First-principles data

Q: What does DFT-PBE give for trigonal ordered Mg0.5Cd0.5S0.5Se0.5 (No. 156) (-2.4% biaxial strain in the (10-10) plane)?
A: The c-axis lattice parameter is 6.700 Å, the density is 3.998 g/cm3, the average nearest-neighbor distance ⟨d_NN⟩ is 2.530 Å, the minimum distance from Cd to its nearest neighbors is 2.544 Å, the longest center-to-vertex distance in the Cd coordination polyhedron is 2.623 Å and the strain perpendicular to the (10-10) plane is 2.482 %.

Q: What does HSE06@PBE give for Al4P3As (I-42m) (-0.5% biaxial strain in the (001) plane)?
A: The theoretical min. direct gap is 2.234 eV.

Task: estimate the revTPSS result for hexagonal NiTe.
Answer: N(E) within ~0.2 eV of E_F 0.629 states/eV per atom and Fermi velocity averaged over the Fermi surface 4.765 10⁵ m/s

Q: What does SevenNet-l3i5 (machine-learned potential) give for hexagonal RhPtCu6 (No. 187) (-1% biaxial strain in the (10-10) plane)?
A: The strain energy is 1.595 meV/atom and the direction-averaged in-plane stress σ_ip (positive for tension) is -2.018 GPa.

Task: estimate the DFT-PBE result for cubic ordered Mo0.25W0.75 (No. 225) (remark: without LO-TO splitting).
Answer: highest-frequency Γ mode without LO–TO splitting 214 cm⁻¹

Task: estimate the DFT-PBE result for Ta3Ga (Cmmm) (on the lattice of V3Ga).
Answer: N(E) within ~0.2 eV of E_F 0.661 states/eV per atom and Fermi velocity averaged over the Fermi surface 5.828 10⁵ m/s

Task: estimate the PET-OMAD-S (machine-learned potential) result for Ba4PbSn5O15 (P4/mmm) (+1% biaxial strain in the (001) plane).
Answer: strain energy 2.598 meV/atom and direction-averaged in-plane stress σ_ip (positive for tension) 2.921 GPa

Q: What does PET-MAD-S 1.6 (machine-learned potential) give for orthorhombic ordered Hf0.5Zr0.25Ti0.25N (No. 25) (+1% biaxial strain in the (001) plane)?
A: The volume is 11.5 A^3/atom.

Q: What does DFT-PBE give for hexagonal NiFe2Co (No. 187)?
A: The enthalpy of formation is 0.06 eV atom⁻¹.

Q: What does WC give for hexagonal Na3Sb (P63/mmc) (+1.6% biaxial strain in the (0001) plane)?
A: The theoretical min. direct gap is 0.398 eV.
Measurements on unstrained Na3Sb (α, P63/mmc) find a band gap of 1.1 eV.

Q: What does DFT-PBE give for orthorhombic FeIrNi2 (No. 25) (+1% uniaxial strain along [010])?
A: The volume is 12.2 A^3/atom.

Q: What does HSE06@PBE give for Bi3SbSe3Te3 (Cm) (+3% biaxial strain in the (001) plane, other dimensions held)?
A: The theoretical min. direct gap is 1.013 eV.

Q: What does DFT-r2SCAN give for monoclinic V2Cr2O5F7 (No. 5)?
A: The magnetic moment per atom is 0.31 μB per atom.

Task: estimate the DFT-r2SCAN result for Al6P2As3Sb (P3m1).
Answer: volume 18.4 A^3/atom

Task: estimate the RPBE result for trigonal SrLa2Sn3O9 (No. 164).
Answer: N(E) within ~0.4 eV of E_F 0.441 states/eV per atom

Q: What does DFT-r2SCAN give for Ge9Si (Imm2) (remark: doubtful)?
A: The average electron effective mass is 0.13 m0.

Task: estimate the DFT-r2SCAN result for TaNbCN (Pmm2) (+3% uniaxial strain along [010], other dimensions held).
Answer: average nearest-neighbor distance ⟨d_NN⟩ 2.249 Å, minimum distance from Nb to its nearest neighbors 2.245 Å and longest center-to-vertex distance in the Nb coordination polyhedron 2.284 Å

Q: What does DFT-PBEsol give for cubic ordered CsBr0.75Cl0.25 (No. 229)?
A: The static relative permittivity is 9.0.

Q: What does MS2 give for a 2D sheet of BiSbSe3?
A: The electron affinity χ is 4.86 eV.

Q: What does HSE06@PBE give for tetragonal Ag2FBr (No. 129)?
A: The theoretical min. direct gap is 3.004 eV.

Q: What does PET-OMat-S (machine-learned potential) give for rhombohedral ordered Sn0.125Ge0.125Si0.75 (No. 160) (remark: without LO-TO splitting)?
A: The highest-frequency Γ mode without LO–TO splitting is 469 cm⁻¹.

Q: What does DFT-PBE give for monoclinic Si8C7Ge (No. 6)?
A: The volume is 11.6 A^3/atom.

Task: estimate the DFT-r2SCAN result for trigonal CuAl2 (No. 164) (on the lattice of NiAl2).
Answer: N(E) within ~0.2 eV of E_F 0.225 states/eV per atom

Task: estimate the GW (G₀W₀@PBEsol) result for cubic BaTiO3 (No. 221) (on the lattice of BaZrO3).
Answer: theoretical min. direct gap 2.825 eV
When unstrained BaTiO3 (Pm-3m) is measured, the band gap is 3.41 eV (thermal gap from high-temperature equilibrium conductivity (above 600 C), conductivity minimum vs PO2).

Task: estimate the DFT-PBE result for cubic LaAg2In (No. 225).
Answer: N(E) within ~0.2 eV of E_F 0.407 states/eV per atom and Fermi velocity averaged over the Fermi surface 6.189 10⁵ m/s

Q: What does PBE+D3(BJ) give for trigonal ordered HfS0.5Se0.75Te0.75 (No. 156)?
A: The unit cell dimension a is 3.744 Å, the c-axis lattice parameter is 24.96 Å, the density is 7.663 g/cm3, the average nearest-neighbor distance ⟨d_NN⟩ is 2.672 Å, the minimum distance from Hf to its nearest neighbors is 2.527 Å and the longest center-to-vertex distance in the Hf coordination polyhedron is 2.876 Å.

Q: What does HSE06@PBE give for Al2PAs (P3m1) (-3% uniaxial strain along [0001], other dimensions held)?
A: The theoretical band-gap energy is 2.28 eV.

Task: estimate the rVV10 result for W2MoTe6 (P3m1) (remark: doubtful).
Answer: average electron effective mass 0.88 m0

Q: What does PET-MAD-S 1.6 (machine-learned potential) give for ScGaAl4N6 (Cm)?
A: The G_VRH is 100.1 GPa, the E_Hill is 254.8 GPa, the Poisson's ratio (Voigt–Reuss–Hill average) is 0.272, the speed of sound (longitudinal, polycrystalline) is 9.192 km/s, the aggregate shear-wave velocity V_S is 5.141 km/s and the Θ_D (elastic) is 761.4 K.

Task: estimate the DFT-PBEsol result for tetragonal Na2Ti2Sb2O (No. 139) (+1.2% biaxial strain in the (001) plane).
Answer: magnetic moment per atom 0.03 μB per atom

Task: estimate the DFT-PBE result for monoclinic Sn3Ge4Te7 (No. 12).
Answer: unit cell dimension a 19.01 Å, lattice constant b 4.355 Å, c-axis lattice parameter 10.72 Å, density 6.221 g/cm3, average nearest-neighbor distance ⟨d_NN⟩ 3.027 Å and β (conventional cell) 112.1 deg

Task: estimate the DFT-PBE result for rhombohedral YSc3GaN5 (No. 160).
Answer: enthalpy of formation -1.41 eV atom⁻¹